gaseous SnClBr2⁻, singlet, anion of: dibromochlorotin; ωB97X-D3(BJ); vibrational zero-point energy 0.060 eV
WF6 adsorbed on bare bixbyite In2O3(111), coverage 0.56 per nm², reacted: split into WF5 (on In and O) and F (on In), 1 W-F bond opened; rev-vdW-DF2//r2SCAN+rVV10 (remark: not checked against measurements; other products may be lower); reactive chemisorption energy, gas-phase reference (negative = exothermic) -2.64 eV
gaseous WHCl⁺, quartet, cation of: chlorohydridotungsten; ωB97X-D3(BJ); q_Hirshfeld(W) 0.92 e; q_Hirshfeld(H) -0.03 e; q_Hirshfeld(Cl) 0.11 e; Hirshfeld Nα − Nβ for the W atom 2.91; Hirshfeld Nα − Nβ for the H atom 0.02; Hirshfeld Nα − Nβ for the Cl atom 0.07
tetragonal WSi2 (110) surface (space group I4/mmm, no. 139), axes: 3.2 × 3.2 × 7.9 Å; r2SCAN+rVV10//rev-vdW-DF2 (remark: not checked against measurements); γ_surf 2.7 J/m^2
reduced-density amorphous InGaZnO4 (ρ = 5.53 g cm⁻³), Ga atom (bonded to 4 O; 3.79 Å from the defect) at interstitial H (charge -1; as H on metal; nearest metals Zn at 1.7 Å, In at 1.9 Å, Ga at 3.1 Å, Ga at 3.4 Å and Zn at 3.4 Å); DFT (r2SCAN) (remark: such values missed their lab check; a learned potential made the glass; usually not the lowest form at this charge); ⁷¹Ga quadrupolar coupling constant C_Q -23.2 MHz; quadrupolar asymmetry parameter ηQ 0.30
monoclinic HfO2 (space group P21/c, no. 14), Ni interstitial (Ni_i), charge +2, atom: Hf with 7 O at 2.04 to 2.20 Å, 3.0 Å from the defect; DFT (r2SCAN); ground-state q_Bader(Hf) 2.67 e; Bader charge difference Δq of Hf (defective minus pristine crystal) 0.01 e
CsCl-type MgAu; DFT (r2SCAN) (remark: not checked against measurements); ρλ at constant λ 8.79 ×10⁻¹⁶ Ω m²
4H-SiC (space group P63mc), F on C's site next to a vacancy of Si, in its lowest form at each charge; hybrid DFT (HSE06) (remark: it may have changed its form; not checked against measurements); formation enthalpy change of the defect in charge state -1 with +2% equibiaxial strain in the (001) plane, Fermi energy at the valence-band edge -439 meV
Rh at an Ta site in a-TaB2, mean of the per-site values; DFT (r2SCAN) (remark: not checked against measurements; a learned potential made the glass); ΔE_sub, reference: bulk Rh, bulk Ta 1.11 eV
Zr–N bond cleavage in Zr(OH)3-NH2 (a cluster model of an oxidized zirconium nitride surface) by H3PO4 in aqueous solution, 3 additional explicit water molecules, 1 M etchant, pathway in which the metal first binds the incoming group; PBE0-D3(BJ)/SMD//B3LYP-D4 (remark: this method missed its lab check; the change with temperature is unreliable; the metal has fewer neighbors than in many solids, so may react far more easily than its film; the metal may hold too few waters; ωB97M-V's barriers on metals are below measured ones); log₁₀(k_TST/s⁻¹) per bond (80 °C, [etchant] = 1 M) 6.2; log₁₀(k_TST/s⁻¹) per bond (160 °C, [etchant] = 1 M) 7.2
bare noncrystalline Al2O3, MoCl5 adsorbed, A = 1.11 nm² per cell; r2SCAN+rVV10 (remark: one patch of a glass that a learned potential made; the adsorbed molecule has a nearly broken bond); shortest Mo–O distance between the molecule and the surface (Mo in the molecule, O in the surface) 1.90 Å; shortest Cl–Al distance between the molecule and the surface (Cl in the molecule, Al in the surface) 2.19 Å; relative lengthening of the molecule's most elongated Mo-Cl bond upon adsorption 23 %; sum of the Bader net atomic charges over the adsorbed molecule -0.39 e
3C-SiC (F-43m) with In on 3.7% of the C sites (1.8×10²¹ cm⁻³), periodic array of neutral dopants, at the undoped r2SCAN lattice, no spin-orbit coupling; TASK on r2SCAN geometries (remark: not checked against measurements); computed doping-induced change in the separation of the host-like conduction and valence band edges 0.247 eV
CH2C(NH)NH2* → CH2C(N)NH2* + H* on Ni/Si-terminated NiSi(111); harmonic transition-state theory on rev-vdW-DF2 (remark: this method missed its lab check on barriers); log10 of the forward rate constant in s⁻¹ at 200 °C 3.1; log10 of the forward rate constant in s⁻¹ at 300 °C 4.9; log10 of the forward rate constant in s⁻¹ at 400 °C 6.1; log10 of the reverse rate constant in s⁻¹ at 300 °C, per site at unit coverages -0.4
the gas-phase ligand exchange Ga(C2H5)3 + SiH2Cl2 → Ga(C2H5)2Cl + SiH2ClCH2CH3; ωB97M-V//ωB97X-D3(BJ); ratio of the Eckart tunneling-corrected to the uncorrected rate constant for the highest TS at 100 °C 1; ratio of the Eckart tunneling-corrected to the uncorrected rate constant for the highest TS at 200 °C 1; ratio of the Eckart tunneling-corrected to the uncorrected rate constant for the highest TS at 300 °C 1; ratio of the Eckart tunneling-corrected to the uncorrected rate constant for the highest TS at 400 °C 1
cubic GaP (space group F-43m, no. 216), Sc replacing Ga at the coherent twin interface with (111) twin plane, rotational twin, q = 0, referenced to the corresponding bulk site; r2SCAN (VASP) (remark: not checked against measurements); relative energy of the site in a hexagonally stacked layer 1.2 Å from the fault centre towards the anion-terminated face -0.046 eV; site energy ΔE in a cubic stacking environment, 2.0 Å from the centre of the planar defect towards the cation-terminated face -0.065 eV; site energy E_site in cubic (ABC) stacking at a distance of 4.3 Å from the central plane of the fault in the anion-face direction -0.002 eV; site energy ΔE in a cubic stacking environment, 5.1 Å from the centre of the planar defect towards the cation-terminated face 0.003 eV; site energy E_site in cubic (ABC) stacking at a distance of 7.5 Å from the central plane of the fault in the anion-face direction 0.001 eV
Si vacancy with added 2 H near the interface of Si3N4 on Si(001), located in Si, interface 1 at a distance of 3.8 Å; hybrid DFT (HSE06) (remark: one site in one model; includes a wider rearrangement of the stack; not checked against measurements); binding energy (positive if bound) relative to 2 separate atoms of interstitial H 8.5 Å into the Si (Fermi level at the VBM of Si) 2.75 eV
single Ti adatom on a pseudomorphic Ti overlayer one atomic layer thick on Ta(110); RPBE (remark: not checked against measurements; functionals disagree on its spin; the added element's arrangement is assumed); minimum activation energy for surface diffusion by hopping 0.048 eV
diffusion of Ta along the Σ9 (221)[1-10] symmetric tilt grain boundary of fcc Cu; RPBE (remark: the same calculation in r2SCAN missed its lab check); activation energy Q for diffusion parallel to [1-10], incl. any defect formation 1.11 eV; activation energy Q for diffusion parallel to [11-4], incl. any defect formation 1.17 eV
Ba-doped tetragonal (P42/nmc) Hf0.5Zr0.5O2 with Ba on 3.12% of cation sites and compensating vacancies on 1.56% of O sites, +2% biaxial strain relative to the polar phase's (001) plane, lowest-energy orientation for this phase, one Zr16Hf15BaO63 SQS cell; DFT (r2SCAN) (remark: the same calculation in r2SCAN+rVV10 missed its lab check; the tetragonal cell is distorted, and is tetragonal only on average); average clamped static dielectric constant 35.5; static ε^S33 in the film frame, with the fourfold axis in the film plane 42.2; minimum principal value of the static relative permittivity tensor at fixed strain 22.5; ε2^S (static, ε1^S ≤ ε2^S ≤ ε3^S, principal values) 39.9; greatest principal value of the static relative permittivity tensor at zero strain change 44.1
formation of Ir(1,5-COD)* and cyclo[CCHCHCHCH]* from Ir(cyclo[CCHCHCHCH])(1,5-COD)* on Ir(111), cod: 1,5-cyclooctadiene; rev-vdW-DF2 (remark: this method missed its lab check; the saddle has no imaginary mode on a rigid slab); activation barrier relative to the adsorbed reactant 0.65 eV
Co(CH2CHCH2)* → Co(CH2CHCH)* + H* on Co/Si-terminated CoSi(100); rev-vdW-DF2 (remark: this method puts whole depositions too far uphill); reaction energy for separately adsorbed reactants and products 0.50 eV
clean Ru(0001) surface, reaction Ru(EtCp)2 → C14H17Ru* + H* (by C-H scission; Ru(EtCp)2 = bis(ethylcyclopentadienyl)ruthenium) at a full inhibitor layer of methoxytrimethylsilane (bound by SiMe3(OMe) → SiC4H11O* + ½ H2; 2.5 per nm²), less one molecule per cell,, 1.57 nm² supercell, gas pressure 10 Pa; transition-state theory on rev-vdW-DF2//r2SCAN+rVV10 (remark: not checked against measurements; a higher saddle may lie on the way; with estimated vibrations); Arrhenius activation energy for reaction from the adsorbed state (250 °C) 0.55 eV; decadic logarithm of the rate coefficient in s⁻¹ for reaction out of the adsorbed state at 250 °C 7.6; lg(k_rev/s⁻¹), T = 250 °C 6.4; decadic logarithm of the reaction probability per incident molecule at 250 °C -4.2
isolated neutral Kr–Ta atom pair, pair energy minus the sum of the isolated-atom energies, lowest state found; scalar-relativistic PBE0 (remark: not checked against measurements; lacks spin-orbit coupling, which matters here); interatomic potential energy U(r) at r = 1.8 Å 9.191 eV; interatomic potential energy U(r) at r = 2 Å 4.126 eV; interatomic potential energy U(r) at r = 2.2 Å 1.861 eV; interatomic potential energy U(r) at r = 2.4 Å 0.880 eV; interatomic potential energy U(r) at r = 2.6 Å 0.456 eV; interatomic potential energy U(r) at r = 2.8 Å 0.259 eV
amorphous Ta2O5 with 4.7 OH per nm², MoCl5 adsorbed on a full inhibitor layer of bis(dimethylamino)dimethylsilane (bound by SiMe2(NMe2)2 + H* → SiC4H12N* + C2H7N; 3.1 per nm²), less one molecule per cell,, 1.27 nm² cell; r2SCAN+rVV10 (remark: one patch of a glass that a learned potential made; the adsorbed precursor is ionized, so this holds only at about one per cell; the slab has a lower form); shortest Cl–H distance between the molecule and the surface (Cl in the molecule, H in the surface) 2.03 Å; elevation of the precursor's Mo above the highest non-hydrogen atom of the undisturbed layer 0.2 Å; sum of the Bader net atomic charges over the adsorbed molecule -0.58 e
reaction N2* → 2 N* on Si-terminated tetragonal MoSi2(112) precovered with 16.9 Si per nm², in-plane cell area 1.24 nm²; optB88-vdW//rev-vdW-DF2 (remark: the same calculation in rev-vdW-DF2 missed its lab check on clean surfaces' barriers; the surface itself rearranges; the layer rearranges into a lower form than its reference; the layer has a lower arrangement that the search missed; counts from the reactant's rearranged layer); activation barrier relative to the adsorbed reactant 0.54 eV; reverse activation barrier from the separately adsorbed products 2.01 eV
gaseous HCO, name: formyl radical; PBE0-D3(BJ)//ωB97X-D3(BJ) (remark: not checked against measurements); vertical IP 9.68 eV; adiabatic electron affinity (AEA) 0.22 eV; anion vertical detachment energy 0.54 eV
tetragonal PtCd (space group P4/mmm, no. 123), Fuchs–Sondheimer p = 0, no grain-boundary scattering, averaged over orientations; PBEsol + a Boltzmann size-effect model (remark: not checked against measurements; its bulk resistivity comes from a calculation that missed its lab check); ρ(295 K) of a square wire, w = h = 5 nm 25.0 uOhm cm; ρ(295 K) of a square wire, w = h = 10 nm 14.5 uOhm cm; ρ(295 K) of a square wire, w = h = 20 nm 9.10 uOhm cm; ρ(295 K) of a square wire, w = h = 50 nm 5.77 uOhm cm
parallel bilayer of MoS2 with its upper layer shifted 1/6 of the cell's long diagonal from AbA AbA stacking, under a vertical pressure of 0.5 GPa, sites lettered from the bottom, anions in capitals, AbA BcB is at 1/3; r2SCAN+rVV10 (remark: not checked against measurements); enthalpy relative to AbA BcB stacking 52.57 meV per unit cell; spacing of the atomic planes bounding the van der Waals gap 3.387 Å; electrostatic potential difference (vacuum above minus vacuum below) -10.5 mV
tetragonal TlCu2S2 (space group I4/mmm, no. 139), structure optimized with r2SCAN; DFT (r2SCAN); average Fermi velocity 3.59 ×10⁵ m/s
free-standing GeO2 in the rutile structure (P42/mnm, (110) slab, thickness = 4 cation layers), double-sided adsorption, 4 H2O per side per (2×1) cell of 36 Å²; r2SCAN on r2SCAN+rVV10 geometries (remark: not checked against measurements); energy relative to bulk rutile (P42/mnm) and isolated H2O at 0 K -199.9 meV per cation
sub-stoichiometric tetragonal HfO2 (P42/nmc) with 1.56% uncompensated vacancies on O sites, pseudomorphic to the polar phase's (001) plane biaxially strained by -2%, adopting its own minimum-energy orientation, Hf32O63 cell; DFT-LDA (remark: the same calculation in r2SCAN+rVV10 missed its lab check; functionals disagree widely); average clamped static dielectric constant 56.6; out-of-plane static k value at fixed strain (4-fold axis perpendicular to the film plane) 17.9; minimum principal value of the static relative permittivity tensor at fixed strain 17.9; ε2^S (static, ε1^S ≤ ε2^S ≤ ε3^S, principal values) 63.2; greatest principal value of the static relative permittivity tensor at zero strain change 88.9
gas-phase dissociative ionization e⁻ + CH2Ph → C7H6 (SMILES [CH]c1ccccc1) + H⁺ + 2 e⁻, parent molecule: benzyl radical; B2GP-PLYP-D3(BJ)//ωB97X-D3(BJ) (remark: not checked against measurements; spin-contaminated; a ground state's spin is unsure); 0 K thermochemical threshold energy 18.24 eV